Si1 Ta1 Ti1 [P4/mbm, #127], superlattice with a 1 + 1 repeat / LDA / density of states within about 0.4 eV of the Fermi energy 0.634 states/eV per atom